First-principles data

crystal & symmetry & case & theory & remark & result \\
\hline
Al1 Cu1 Fe1 & P4/nmm, no. 129 & UUDD spin arrangement & HSE06 & doubtful & energy referenced to the calculation started from parallel spins 262.1 meV per Fe atom \\
Ga1 Mg1 N3 Si1 & Cc, no. 9 & under biaxial strain of +1% in the (001) plane & r²SCAN & - & average volume per atom 11 Å^3/atom \\